Calculated properties

MgCd<sub>2</sub>SSe<sub>2</sub> (I-4m2, No. 119)
functional: SevenNet-l3i5 (machine-learned potential)
E<sub>f</sub>: -0.83 eV atom⁻¹

CoTiLa<sub>2</sub>O<sub>6</sub> (Fm-3m, No. 225)
functional: r2SCAN
remark: doubtful: it includes the strain energy of another functional's geometry
E<sub>f</sub>: -3.11 eV atom⁻¹